First-principles data

compound; system; theory; remark; average length of the stretching bonds [Å]
amorphous SiO2 with 4.1 OH per nm²; band of the symmetric N-C stretch of CH3 bonded to N (one mode per cell) at the reacting site after the step O-H* + SiMe3(NMe2) → O-SiMe2(NMe2)* + CH4, 1.5 nm² cell; GGA-PBEsol; "one small patch, and a learned potential made the glass; the product may have lower forms"; 1.473